Within r2SCAN+U, NaMg₅Cr₄Si₅O₂₀(AsO₄) in I4̄c2, no. 120 is found to have a formation energy of -2.75 eV atom⁻¹. Within PBEsol, Mg2TaN3 in P21/c is found to have a computed direct band gap of 1.14 eV. Within r2SCAN+U, Ba₃CuV₄(PO₄)₈ in P1, no. 1 is found to have a volume per atom of 13.6 Å³ per atom. UNbC₂ in R3̄m, no. 166 was studied in r2SCAN, where its K0 equals 217 GPa. a BaCoGaGe₂(110) slab in I4mm, no. 107 was studied in r2SCAN, where its workfunction equals 3.49 eV. TiV₂O₇ in Pa3̄, no. 205 was studied in r2SCAN, where its volume per atom equals 15.7 Å³ per atom. Ba₅Nb₃O₁₃ in P6₃/m, no. 176 was studied in r2SCAN, where its formation energy equals -3.04 eV atom⁻¹. Cs₄Zn₃F₁₀ in Cmce, no. 64 was studied in r2SCAN, where its K0 equals 39 GPa. HfTiO4 in P2/c was studied in HSEsol, where its net magnetization equals 0.00 μB per atom. Within r2SCAN, Ca₃Hf₂O₇ in Cmc2₁, no. 36 is found to have a K0 of 150 GPa. Within r2SCAN, KY₄Th₃As₆Te₂ in R3̄m, no. 166 is found to have a formation energy of -1.68 eV atom⁻¹. Sr2MgSb2 in Cmc21 was studied in r2SCAN, where its volume per atom equals 34.3 Å³ per atom. Within the study of a defect (r2SCAN, against HSE06's band edges, with one trapped carrier's self-interaction removed), a Na atom occupying a Sr lattice site (NaSr) in SrHgO₂ in R3̄m, no. 166 is found to have a defect formation energy for a midgap Fermi level, minimized over the allowed atomic chemical potentials of 0.92 eV. rock salt LaN was studied in r2SCAN, where its net magnetization equals 0.00 μB per atom. Within r2SCAN, Zn₂Sn₂As₃N in C2, no. 5 is found to have a formation energy of -0.13 eV atom⁻¹. Sc₂GeSe₄ in R3̄m, no. 166 was studied in DD-RSH-CAM with spin-orbit coupling, where its offset of the lowest direct gap above the band gap calculated with DD-RSH-CAM equals 0.04 eV. Ni₂RuIn₆Te in Fmm2, no. 42 was studied in r2SCAN, where its net magnetization equals 0.00 μB per atom. CrMn in Pm3̄m, no. 221 was studied in r2SCAN, where its mean energy for a set of vacant lattice sites equals 1.24 eV. Ca3Al2Sn2SiO12 in I41/acd (no spin) was studied in r2SCAN, where its formation energy equals -2.93 eV atom⁻¹. Sn2TeS in P21/m was studied in HSE06, where its computed electronic band gap equals 0.80 eV. HfZr₇Si₁₀Se₂ in Amm2, no. 38 was studied in r2SCAN, where its density equals 5.92 g/cm^3, its signed distance to the hull of all other phases (positive above) equals 11 meV/atom, its energy of cohesion equals 5.82 eV atom⁻¹ and its density of states at the Fermi level equals 0.28 per eV per atom. N-Nb2O5 in C2/m was studied in DD-RSH-CAM with spin-orbit coupling, where its offset of the lowest direct gap above the band gap calculated with DD-RSH-CAM equals 0.48 eV. Ti2MnCo3 in R-3m was studied in r2SCAN, where its K0 equals 151 GPa. Within r2SCAN+U, a CuMg₄O₅(501̄) slab in P2₁/m, no. 11 is found to have an IP of 5.12 eV.